compound & space group & theory & result \\
\hline
BaAu6Al & P4/mmm & r2SCAN & product of resistivity and electron mean free path along the least favourable axis 15.5 ×10⁻¹⁶ Ω m² \\
Co2PdPt9 & P4/mmm & r2SCAN & E$_{form}$ -0.11 eV atom⁻¹ \\
Ca$_5$Ir$_2$Zn$_5$ & C2/m, No. 12 & r2SCAN & E$_{form}$ -0.33 eV atom⁻¹ \\
MgNiRuP2 & I-4m2 & r2SCAN & density of states at the Fermi level 0.42 per eV per atom \\
Sr$_6$Mg$_7$H$_{26}$ & C2/m, No. 12 & r2SCAN & m$_e$* 1.00 m₀ \\
ordered Cs$_{0.8}$Rb$_{0.2}$I & Immm, No. 71 & r2SCAN+rVV10 shifted to the HSE06 gap & static refractive index n(0) 1.70; optical dielectric constant 2.88; refractive index at 589 nm 1.73; Δn (long-wavelength limit) 0.001; birefringence at a wavelength of 589 nm 0.001; Abbe number (ν$_d$) 27 \\
Cu$_2$TiSe$_3$ & P2$_1$/m, No. 11 & r2SCAN+rVV10 & V$_{zz}$ at the Ti nucleus -1.79 ×10²¹ V/m²; electric field gradient asymmetry η at the titanium nucleus 0.71; size of the Ti NMR quadrupolar coupling C$_Q$ 10.7 MHz; highest-frequency Ti NQR line 2.17 MHz \\
H2SeO3 & P212121 & HSE06 & calculated minimum direct energy gap 6.19 eV; calculated E$_g$^SOC 5.98 eV \\